At the HSE level, Ga on In's site next to Si on In's site in bixbyite In2O3 (Ia-3) shows a transition level above valence band (+2/+1) of 0.65 eV and a transition level below conduction band (+2/+1) of 1.95 eV.
At the HSE level, La on the Ca site in monoclinic CaMg₃GeN₄ (Cm) shows a transition level above valence band (+1/0) of 2.30 eV and a transition level below conduction band (+1/0) of 0.02 eV.